DFT results

Task: estimate the PBE result for Sn<sub>8</sub>AuPd in #21 (remark: doubtful).
Answer: average DOS within approximately ±0.2 eV of the Fermi level 0.440 states/eV per atom

Q: What does PBEsol give for the (110) ordered Hf<sub>0.5</sub>Ti<sub>0.5</sub>GeSi surface in #22 (4.3 Å film) (remark: doubtful)?
A: The average DOS within approximately ±0.2 eV of the Fermi level is 0.429 states/eV per atom.

Task: estimate the PBEsol result for a film with its surfaces parallel to the (100) planes of barium monosilicide (about 7 Å thick, with Ca for the outermost Ba).
Answer: average DOS within approximately ±0.2 eV of the Fermi level 0.639 states/eV per atom

Q: What does PBE give for the (100) PdCoGe<sub>2</sub> surface in #4 (14.3 Å film)?
A: The average DOS within approximately ±0.2 eV of the Fermi level is 0.499 states/eV per atom.

Task: estimate the r²SCAN result for the (001) surface of tetragonal WSi2 in I4/mmm (3.9 Å film).
Answer: average DOS within approximately ±0.2 eV of the Fermi level 0.963 states/eV per atom

Q: What does PBE+rVV10L give for alpha-tin monoxide?
A: The average DOS within approximately ±0.2 eV of the Fermi level is 0.037 states/eV per atom.

Task: estimate the RPBE result for the (111) fcc palladium surface (8.9 Å film).
Answer: average DOS within approximately ±0.2 eV of the Fermi level 2.210 states/eV per atom

Task: estimate the r²SCAN result for the (100) TiHfN surface in #65 (10.4 Å film).
Answer: average DOS within approximately ±0.2 eV of the Fermi level 0.544 states/eV per atom

Task: estimate the revPBE+D3(BJ) result for the (010) copper dialuminide surface in #65 (5.8 Å film).
Answer: average DOS within approximately ±0.2 eV of the Fermi level 0.351 states/eV per atom

Task: estimate the PBE+D3(BJ) result for a sheet of VSe2 in P-3m1 (1 layer).
Answer: average DOS within approximately ±0.2 eV of the Fermi level 0.539 states/eV per atom, spin polarisation near the Fermi level -16.19 % and largest local magnetic moment (spin contribution) 0.554 μB

Q: What does PBE give for the (10-10) surface of CaAg4Bi2 in R-3m (7.0 Å film)?
A: The average DOS within approximately ±0.2 eV of the Fermi level is 0.271 states/eV per atom.

Task: estimate the r²SCAN result for the (100) Ru<sub>2</sub>SrAs<sub>2</sub> surface in #139 (8.3 Å film).
Answer: average DOS within approximately ±0.2 eV of the Fermi level 0.693 states/eV per atom